First-principles data

HSE06 + SOC run on B-tantalum(V) oxide, positive charge carriers (holes) finished: 900 K Seebeck coefficient when doped to 1e+18 carriers per cubic centimeter = 819 uV/K, 900 K Seebeck coefficient when doped to 1e+19 carriers per cubic centimeter = 621 uV/K, 900 K Seebeck coefficient when doped to 1e+20 carriers per cubic centimeter = 423 uV/K, 900 K Seebeck coefficient when doped to 1e+21 carriers per cubic centimeter = 232 uV/K